Calculated properties

Compound & System & Method & Remark & ¹³C hyperfine tensor eigenvalue with the smallest absolute value [MHz] & ¹³C hyperfine tensor eigenvalue with the second-largest absolute value [MHz] & ¹³C hyperfine tensor eigenvalue with the largest absolute value [MHz] & Core spin-polarisation contribution to the ¹³C Fermi contact term [MHz] \\
\hline
diamond (C) & nitrogen interstitial, charge 0, spin 1/2, about C2v symmetry, nucleus: C with 4 C at 1.42 to 1.58 Å, 1.42 Å from the atom with the most spin, mean of 2 alike & DFT-HSE06 & - & -23.7 & -25.8 & -29.0 & 3.53 \\
4H-SiC & carbon–nitrogen complex (C_i–N_i), 4H polytype, charge 0, spin 1/2, about C1 symmetry, nucleus: C with 1 C at 1.43 Å and 3 Si at 1.85 to 1.90 Å, 1.43 Å from the atom with the most spin & DFT-HSE06 & this charge is never the stable one & 1.90 & -16.9 & -19.1 & -4.83 \\